DFT results

Hf4AlGe7 (C2) by r2SCAN -> D(E) averaged from about 0.4 eV below to about 0.4 eV above EF 0.208 states/eV per atom
Y3Si2 (P4/mbm), Al substituting for Si, 6.25% Al by PBEsol -> D(E) averaged from about 0.4 eV below to about 0.4 eV above EF 0.855 states/eV per atom
RuPtNi2Al4 (P4/mmm) by SOGGA -> D(E) averaged from about 0.4 eV below to about 0.4 eV above EF 0.386 states/eV per atom
SrPd3P (C2/m) by r2SCAN -> D(E) averaged from about 0.4 eV below to about 0.4 eV above EF 0.402 states/eV per atom